First-principles data

r²SCAN+rVV10 gives BCl3 adsorbed on H-terminated diamond(111) (one H per surface C) (coverage 1.14 × 10¹⁴ cm⁻², molecular state) (remark: not checked against measurements) an adsorption energy (negative if bound) of -0.33 eV. HSE06 gives Hf on Zr's site in monoclinic ZrO2 (P21/c) (remark: a further charge may be stable) an only stable charge of 0.00 e.